compound & case & functional & remark & result \\
\hline
β-Ga$_2$O$_3$ & Al atom occupying a Ga lattice site next to a Ca atom occupying a Ga lattice site (Al$_{\mathrm{Ga}}$–Ca$_{\mathrm{Ga}}$), charge +1, spin 1, on the Ga site with 6 O at a mean 2.00 Å and the Ga site with 6 O at a mean 2.00 Å, about C1 symmetry, nucleus: O with 1 Ga at 1.92 Å, 1 Al at 1.96 Å and 1 Ca at 2.31 Å, 3.71 Å from the atom with the most spin & PBEsol on HSE06 geometries & - & isotropic ¹⁷O hyperfine coupling a -11.1 MHz; axial ¹⁷O hyperfine coupling b (A∥ = a + 2b) -38.9 MHz; quadrupole coupling eQVzz/h of ¹⁷O -7.25 MHz; net spin on the atom (in its Voronoi cell) 0.529 electrons \\
Mg at the Σ11 (113)[1-10] symmetric tilt grain boundary in bcc Mo & one solute atom per 0.99 nm² & RPBE & the same calculation in r2SCAN missed its lab check & segregation energy from a substitutional site in bulk Mo (negative if bound) (most stable site) -1.11 eV \\
Ta–O bond cleavage in TaO(OH)$_2$-OTaO(OH)$_2$ (a cluster model of Ta$_2$O$_5$) by F⁻ in aqueous solution & 2 additional explicit waters, etchant concentration 1 mol/L, via initial coordination of the entering group to the metal & r2SCAN-D4/SMD//B3LYP-D4 & this method missed its lab check; rough, as its top isn't a saddle; the metal has fewer neighbors than in many solids, so may react far more easily than its film; the metal may hold too few waters; ωB97M-V's barriers on metals are below measured ones; forms with a further bridge, which can be much lower, were left out & Gibbs energy barrier at 25 °C (largest rise from the reactants or any minimum reached first) 39.1 kJ/mol; log10 of the Eyring rate per bond in s⁻¹ (25 °C, 1 mol/L of etchant) 5.9 \\
the aqueous cleavage of the In-As bond of In(OH)2(H2O)-AsH2 (a cluster model of InAs) by acid hydrolysis with H3O⁺ & 2 further explicit waters, etchant at 1 mol/L, hydrolysis & PBE0-D3(BJ)/SMD//B3LYP-D4 & this method missed its lab check; includes the metal's uptake of water; the metal may hold too few waters & Gibbs energy of the reactant complex relative to the separated reactants (25 °C) -50.2 kJ/mol; Gibbs energy of the first transition state relative to the separated reactants (3 H transfers, 25 °C) 36.3 kJ/mol; Gibbs energy of the intermediate relative to the separated reactants (with the bond whole and no new group other than water on the metal, 25 °C) 0.5 kJ/mol; Gibbs energy of the second transition state relative to the separated reactants (In-As breaks, 25 °C) 26.4 kJ/mol; Gibbs energy of the product complex relative to the separated reactants (25 °C) 14.7 kJ/mol \\